Computed values

crystal; symmetry; system; functional; remark; isotropic hf interaction constant a of ⁶⁹Ga [MHz]; ⁶⁹Ga anisotropic hyperfine parameter b (A∥ = a + 2b) [MHz]
wurtzite gallium nitride; P6_3mc, no. 186; Fe_Ga–Li_i, charge 0, spin 2, about Cs symmetry, nucleus: Ga with 4 N at 1.91 to 1.96 Å, 3.15 Å from the atom with the most spin, mean of 2 alike; PBEsol on HSE06 geometries; the isotropic part lacks core polarization; 14.3; 1.21